Computed values

## trigonal Ba$_5$Ga$_6$H$_2$ [P-3c1, trigonal]
DFT (r2SCAN) results
1s orbital population per H atom (occupied states): 1.6
centroid of the occupied H 1s PDOS (E$_{VBM}$ = 0): -3.45 eV

## triclinic C$_{11}$H$_{20}$AuClN$_4$O [P-1, triclinic]
r2SCAN+rVV10 results
2p orbital population per N atom (occupied states): 3.0
centroid of the occupied N 2p PDOS (E$_{VBM}$ = 0): -5.72 eV
1s orbital population per H atom (occupied states): 0.7
centroid of the occupied H 1s PDOS (E$_{VBM}$ = 0): -5.75 eV
5d orbital population per Au atom (occupied states): 9.5
centroid of the occupied Au 5d PDOS (E$_{VBM}$ = 0): -2.25 eV

## monoclinic Ca$_2$MgO$_6$Rh [C2/m, monoclinic]
DFT (r2SCAN) results
4d orbital population per Rh atom (occupied states): 6.4
centroid of the occupied Rh 4d PDOS (E$_{VBM}$ = 0): -4.92 eV
2p orbital population per O atom (occupied states): 5.1
centroid of the occupied O 2p PDOS (E$_{VBM}$ = 0): -2.21 eV

## tetragonal Ag$_4$AlCa$_2$Ga$_3$ [P-4m2, tetragonal]
DFT (r2SCAN) results
4d orbital population per Ag atom (occupied states): 9.7
occupied Ag 4d band centre relative to E$_F$: -5.42 eV
4s orbital population per Ga atom (occupied states): 1.5
occupied Ga 4s band centre relative to E$_F$: -6.39 eV
4p orbital population per Ga atom (occupied states): 2.7
occupied Ga 4p band centre relative to E$_F$: -2.50 eV